Computed values

Ti2Ru3RhAl2 [Pmm2], W substituting for Ru (next to 2 Al, 2 Rh, 4 Ru and 6 Ti), 1 in 12; r2SCAN+rVV10 (remark: doubtful: it includes the strain energy of another functional's geometry); energy of substitution: 2.6 eV